Simulation summary

orthorhombic Ir-Rh compound IrRh3 [#47], (110) surface, 8.8 Å film
functional: DFT (PBEsol)
E_vac − EF: 5.38 eV